## L12 NbCo3 (Pm-3m), +0.8% uniaxial strain along [001]
PET-MAD-S 1.6 (machine-learned potential) results
energy relative to the unstrained cell: 0.631 meV/atom
uniaxial stress, positive in tension: 2.202 GPa

## YScSe (P4/nmm), +1.6% biaxial strain in the (001) plane
MACE-MPA-0 (machine-learned potential) results
energy relative to the unstrained cell: 5.356 meV/atom
mean in-plane stress, positive in tension: 2.377 GPa